Computed values

Calculations on a vacancy of O in alpha-quartz SiO2 in P3221 (net spin 0 μB at charge +2 and 1 μB at charge +1) with DFT (r2SCAN) (remark: one charge is never the lowest (negative U); such energies were too low in their lab check) yield a vertical emission energy if radiative (electron capture at charge +2) of 1.53 eV, a vertical photoionization energy (electron release from charge +1) of 6.45 eV, a vertical emission energy if radiative (hole capture at charge +1) of 0.15 eV and a vertical photoionization energy (hole release from charge +2) of 5.08 eV.
Calculations on the reaction O-H* + O-ZnEt* → (O)2Zn* + C2H6 (later ligand exchange; following O-H* + ZnEt2 → O-ZnEt* + C2H6; the grafted Zn is bonded to one O and one OH of the surface) on hydroxylated wurtzite ZnO(0001), with 5.6 bridging OH per nm² (1.08 nm² cell) with RPBE//r2SCAN+rVV10 (remark: not checked against measurements; may be largely strain; the polar slab has an unscreened field) yield a reaction energy (to the separated products) of 0.39 eV, a reaction energy (to the adsorbed products, before desorption) of 0.58 eV and a desorption energy of the gaseous product of -0.18 eV.
With r2SCAN-D4//ωB97X-D3(BJ), we obtain for ion-pair production in the gas phase (e + CoOBr → CoO⁺ + Br⁻ + e) (remark: not checked against measurements) a thermochemical threshold energy at 0 K of 9.02 eV.
With r2SCAN on HSE06 geometries, we obtain for the O_N-V_Al associate in 2H-aluminum nitride (charge +1, spin 3/2, about Cs symmetry, nucleus: Al with 4 N at 1.87 to 1.88 Å, 1.88 Å from the atom with the most spin, mean of 2 alike, the higher in isotropic coupling's size of 2 such) (remark: a state with opposed spins is lower; the ground state is unsure; the sign means little, as η is near 1) a quadrupole coupling eQVzz/h of ²⁷Al of -2.68 MHz.